DFT results

reaction ScCp3(g) + 5/2 SiH2Cl2(g) → ScSi(s) + 3 CpH(g) + 3/2 SiHCl3(g) + 1/2 HCl(g)
functional: ωB97M(2) with measured sublimation enthalpies and rev-vdW-DF2's formation energy of the solid
remark: the same calculation in ωB97M-V missed its lab check
ΔH(298 K) of reaction: 1.94 eV

transition state in the aqueous cleavage of the Hf-O bond of Hf(OH)3-OTi(OH)3 (a cluster model of doped or mixed HfO2) by acid hydrolysis with H3O⁺, 3 further explicit waters, etchant at 1 mol/L, hydrolysis; at this point: Hf-O breaks
functional: B3LYP-D4/C-PCM
interatomic distance r(Hf-O) for the bond to the departing group: 2.863 angstrom